DFT results

Compound & Case & Theory & Remark & Dopant formation energy with rock-salt SrO as source and monoclinic HfO₂ as sink [eV per Sr] \\
\hline
m-Hf₀.₅Zr₀.₅O₂ (001) slab in vacuum (P21/c, 6 cation layers) & 2×1 lateral cell, Hf and Zr alternating plane by plane, bare surfaces, 1 Sr on Hf sites and 1 O vacancy per 53 Å² cell, dopants at the outermost cation layer, face with the lower vacuum level before doping & one-shot HSE06 on r²SCAN+rVV10 orbitals and geometries & not checked against measurements; includes a lasting rearrangement of the host & -1.229 \\